Simulation summary

r²SCAN run on Zr4Mo3C2N2 (#139) finished: formation enthalpy = -1.06 eV per atom
r²SCAN run on Sr2LaMoO5N (#36) finished: formation enthalpy = -2.76 eV per atom
r2SCAN+rVV10 run on NaLiLa6Co4Zn2B4 (#99) finished: formation enthalpy = -0.31 eV per atom
r2SCAN+rVV10 run on HgOS (#4) finished: formation enthalpy = -0.69 eV per atom
r²SCAN run on Re5RuN2 (#10) finished: formation enthalpy = -0.06 eV per atom
r²SCAN run on RbInSe2 (#15) finished: formation enthalpy = -1.13 eV per atom
optB86b-vdW run on Dy15Mg2I15Cl32 (P1) finished: formation enthalpy = -2.06 eV per atom
GGA-PBEsol run on MgPt3Sn5 (#44) finished: formation enthalpy = -0.56 eV per atom
r2SCAN+rVV10 run on Al6CrO12 (#148) finished: formation enthalpy = -2.84 eV per atom
r²SCAN run on NiPb (#129) finished: formation enthalpy = 0.05 eV per atom
r2SCANh run on CaBe11Se12 (P-31m) finished: formation enthalpy = -0.50 eV per atom
r²SCAN run on YRh3 (#166) finished: formation enthalpy = -0.59 eV per atom
r²SCAN run on PaCo2Si2 (#139) finished: formation enthalpy = -0.72 eV per atom
r²SCAN run on HfIrGa5 (#123) finished: formation enthalpy = -0.44 eV per atom
r2SCAN+rVV10 run on Cs2AgLaCl6 (#225) finished: formation enthalpy = -2.22 eV per atom
r²SCAN run on HgCdSi2As4 (#17) finished: formation enthalpy = -0.12 eV per atom